Computed values

Q: What does r2SCAN give for a defect pair of a C dopant on an O site and a N dopant on an O site in monoclinic ZrO2 (space group P21/c) (charge +3, on the O site with 3 Zr at 2.05 to 2.16 Å, atom: Zr with 5 O at 2.02 to 2.12 Å, 1 N at 2.37 Å and 1 C at 2.49 Å, 2.4 Å from the defect)?
A: The Bader charge of Zr (ground state) is 2.58 e and the change in the Bader charge of Zr (from the perfect crystal) is -0.08 e.

Q: What does HISS give for a P dopant on a Si site in zircon-type ZrSiO4 (net spin 1 μB at charge 0 and 0 μB at charge -1, in a metastable form at charge 0) (remark: one charge is never the lowest (negative U); it has rearranged away from the named sites; a lower electronic state was found; one vibration describes it poorly; such values missed their lab check)?
A: The Huang Rhys factor (charge 0, from the geometry of charge -1) is 40, the effective phonon energy (charge 0, along the 0/-1 configuration coordinate) is 75 meV, the Huang Rhys factor (charge -1, from the geometry of charge 0) is 42, the effective phonon energy (charge -1, along the 0/-1 configuration coordinate) is 55 meV and the emission width at 0 K (hole capture at charge -1) is 0.58 eV.

Q: What does transition-state theory on RPBE with r²SCAN+rVV10's prefactor give for a single Al adatom at an Cu-substituted A-type step of Al(111), with every second edge atom replaced by Cu (remark: the same calculation in r2SCAN+rVV10 missed its lab check on barriers; the added element's arrangement is assumed; only a scale, as the barrier is under 3 kT)?
A: The rate per path of hopping on the terrace (25 °C) is 3.6e+11 s⁻¹, the rate per path of hopping on the terrace (100 °C) is 5.6e+11 s⁻¹, the rate per path of hopping on the terrace (250 °C) is 9.3e+11 s⁻¹ and the rate per path of hopping on the terrace (400 °C) is 1.2e+12 s⁻¹.

Task: estimate the HISS result for a Ge dangling bond (backed by two Si and one Ge) near the interface of SiO2 on relaxed Si0.25Ge0.75(001) (0.9 Å into the Si0.25Ge0.75 from interface 1, total charge 0, reaction: Ge-H + HF → Ge-F + H2) (remark: one path at one site in one model; an end point may not be fully relaxed; not checked against measurements).
Answer: forward barrier 2.03 eV, reverse barrier 1.08 eV and reaction energy (final less initial state) 0.95 eV

Q: What does TASK on r²SCAN+rVV10 geometries give for a shorted capacitor of polar (Pca21) Hf0.5Zr0.5O2 (001) between W(110) electrodes (8 cation planes thick, ordered alloy, bcc W strained to fit the film, abrupt single-domain model, polarization counted from cubic fluorite, with 1/2 O added and 1/2 H added for each outermost cation at its top interface, polarized toward the top interface) (remark: not checked against measurements)?
A: The out-of-plane electric field in the film (negative if it opposes the polarization) is 1.0 MV/cm.

Q: What does ωB97M-V/SMD//B3LYP-D4 give for the aqueous oxidation of the Si-C bond of Si(OH)2F-CH2SiH3 (a cluster model of SiC or SiCO) by H2O2 with F⁻ (3 further explicit waters, etchant at 1 mol/L, its parts already together, multistep oxidation) (remark: this method missed its lab check)?
A: The Gibbs energy of the reactant complex relative to the separated reactants (25 °C) is 7.7 kJ/mol, the Gibbs energy of the first transition state relative to the separated reactants (Si-O forms and H transfer, 25 °C) is 47.5 kJ/mol, the Gibbs energy of the intermediate relative to the separated reactants (adduct, 25 °C) is 38.9 kJ/mol and the Gibbs energy of the product complex relative to the separated reactants (25 °C) is -297.3 kJ/mol.

Q: What does DD-PBE0 on HSE06 geometries give for a Pt dopant on a Hf site in ordered Hf0.5Zr0.5O2 (space group Pc) (polar orthorhombic phase, Hf and Zr in alternate (001) planes, charge +1, spin 1/2, about C1 symmetry, nucleus: O with 1 Pt at 1.92 Å, 1 Zr at 2.38 Å and 1 Hf at 2.43 Å, with the most spin)?
A: The isotropic ¹⁷O hyperfine coupling a is -41.3 MHz, the axial ¹⁷O hyperfine coupling b (A∥ = a + 2b) is -89.1 MHz, the quadrupole coupling eQVzz/h of ¹⁷O is 9.26 MHz and the net spin on the atom (in its Voronoi cell) is 0.571 electrons.

Task: estimate the RPBE result for Ar at the Σ13 (431)[-111] symmetric tilt grain boundary in bcc Mo (one solute atom per 1.01 nm²) (remark: the same calculation in r2SCAN missed its lab check).
Answer: segregation energy from a substitutional site in bulk Mo (negative if bound) (most stable site) -1.69 eV